Calculated properties

Task: estimate the PBEsol result for PbCoCu2O4 (lead cobalt copper oxide) (space group No. 123).
Answer: net moment 0.22 μB/atom

Measurements on Fe2B (CuAl2 type, I4/mcm) at ambient pressure find a saturation moment per atom of 1.27 μB.
Q: What does v2-sregTM give for tetragonal diiron boride (space group No. 140) (under 4 GPa pressure)?
A: The net moment is 1.36 μB/atom.